Calculated properties

Q: What does TASK on r²SCAN geometries give for MgZnO₂ (Pmc2₁) with 3.12% H substitution for O (1.3×10²¹ cm⁻³) (ordered alloy, periodic array of neutral dopants, site beside 2 Mg and 2 Zn, at the undoped r2SCAN lattice, site symmetry m, no spin-orbit coupling) (remark: not checked against measurements; another form is close in energy, and other methods may prefer it)?
A: The dopant-induced VB edge shift (host-core reference) is -0.049 eV, the unfolded weight at the valence band edge Ev is 87 %, the H character at the top of the valence band is 0.0 %, the change in CBM energy due to doping, with the host atom cores as reference is 0.091 eV, the fraction of spectral weight preserved at the conduction band edge is 96 % and the CBM weight on H is 2.3 %.